Q: What does HISS+SOC give for the (11-20) surface of BaSrF2 in R-3m (6.6 Å film)?
A: The computed band gap is 0.00 eV.

Task: estimate the r2SCAN meta-GGA result for the (100) surface of LaAuAgGe2 in I-4m2 (6.5 Å film).
Answer: computed band gap 0.00 eV

Task: estimate the HSE06 hybrid DFT result for the (100) facet of La2Sc2Bi2P in I4/mmm (9.7 Å slab).
Answer: computed band gap 0.00 eV

Task: estimate the DFT (PBEsol) result for ScNbSi in I4/mmm.
Answer: computed band gap 0.00 eV